formula & space group & case & method & result \\
\hline
β-BeLi$_2$SiO$_4$ & - & - & HSE06 hybrid DFT & calculated direct band gap 8.39 eV \\
ordered Hf$_{0.5}$Zr$_{0.5}$C & P4/nmm & - & r2SCAN meta-GGA & surface energy γ of the lowest-energy face in its most stable termination 1.66 J m⁻²; work function Φ for the most stable facet and termination 3.98 eV \\
chalcopyrite BeGeAs$_2$ & - & - & HSE06 hybrid DFT & HSE06 hole complexity factor 1.3; hole mass m$_h$ along the lowest-mass direction with the HSE06 hybrid functional 0.34 mₑ; m$_h$* in the heaviest direction (HSE06) 0.37 mₑ; minimum vertical separation between the two highest valence bands near the VBM (HSE06) 0.03 eV; assured N$_v$*K* for holes (HSE06) 1.3; assured hole density-of-states effective mass (HSE06) 0.40 mₑ \\
antiferroelectric ZrPbO$_3$ & - & - & HSE06 with spin-orbit coupling & relative weight of the Rashba component in the HSE06 conduction-band-edge spin texture 0.00 %; valley splitting energy at the top of the valence band with the HSE06 hybrid functional 0.000 meV; HSE06 lowest direct band gap minus fundamental band gap, both including spin–orbit coupling 0.00 eV \\
TiMnSe$_5$ & P2$_1$/m & - & r²SCAN+rVV10 & formation energy -0.85 eV per atom \\
Sc4CuGa3 & R-3m & - & r2SCAN meta-GGA & average volume per atom 18.3 A^3/atom \\
Ti$_4$Sb$_2$O$_{11}$ & C2/c & - & r2SCAN meta-GGA & shear modulus G 65 GPa; E-modulus 164 GPa \\
beta-Li$_3$AsO$_4$(010) & - & - & r2SCAN meta-GGA & valence band maximum below the vacuum level 6.62 eV \\
ordered Cd$_{0.5}$Zn$_{0.5}$Se & P-4m2 & Va$_{Cd}$[0] center & r²SCAN+rVV10 & change in net spin moment caused by a single vacancy 0.00 μB \\
Ca2RuO4 & Pbca & - & r²SCAN+rVV10 & elongation of the Wulff shape 1.02; equilibrium crystal shape (ECS) flatness 1.1; area fraction of the dominant facet family in the Wulff shape 35 %; average surface energy of the equilibrium crystal shape 1.303 J m⁻²; formation energy ΔE$_f$ for a 5 nm crystallite -2.294 eV per atom \\
Ni$_5$Ge & Cmme & - & r2SCAN meta-GGA & lowest formation energy of an A$_B$ + B$_A$ antisite defect pair 0.18 eV \\
Fe2VSe3 & P21/m & - & r2SCAN meta-GGA & total magnetic moment per atom 0.00 μB/atom \\
Nb2Cu & Fmmm & - & r2SCAN meta-GGA & bulk modulus B 161 GPa \\
RuBiSe & P2$_1$/c & - & r²SCAN+rVV10 & average volume per atom 20.9 A^3/atom \\
LaRh2Ga2 & P4/nmm & face: (0 0 1) & DFT (PBEsol) & average surface energy of the equilibrium crystal shape 1.39 J m⁻²; area fraction of the dominant facet family in the Wulff shape 43 %; equilibrium crystal shape (ECS) flatness 1; elongation of the Wulff shape 1; sphericity Ψ of the equilibrium particle shape 0.96; formation energy ΔE$_f$ for a 5 nm crystallite -0.603 eV per atom \\
IrSnSe & P2$_1$/c & - & r2SCAN meta-GGA & formation energy -0.46 eV per atom \\